Calculated properties

cubic Pd7PmAs2 in Fm-3m; r2SCAN meta-GGA; average volume per atom: 17 Å³/atom
orthorhombic Ta3B3N in Cmcm; r2SCAN meta-GGA; net magnetization: 0.0 μB/atom
W6Mo in R-3m, (10-14) surface; r2SCAN+D4; work function φ: 4.3 eV
tetragonal LuB3C in P4/mbm; r2SCAN meta-GGA; shear elastic modulus: 117 GPa; modulus of elasticity: 297 GPa
orthorhombic Al2BiYO6 in Pmc2_1; r2SCAN meta-GGA; K0: 200 GPa
cubic Ca6CBi2 in Fm-3m; r2SCAN meta-GGA; K0: 36 GPa
rhombohedral Be3Ni4Si2 in R-3m; GGA-PBEsol; calculated bandgap energy: 0.0 eV
PtAu3H2 in Cmcm; r2SCAN+D4; K0: 91 GPa
orthorhombic zinc germanium arsenide in Pmc2_1; r2SCAN+rVV10; K0: 72 GPa
monoclinic Ir2Sc6O in P2_1/c; r2SCAN meta-GGA; electrical resistivity at 300 K: 226 μΩ-cm
hexagonal BiZnCs in P6_3/mmc; r2SCAN+rVV10; average volume per atom: 38 Å³/atom
rhombohedral Zr2MgB4C in R-3m; r2SCAN meta-GGA; shear elastic modulus: 137 GPa; modulus of elasticity: 331 GPa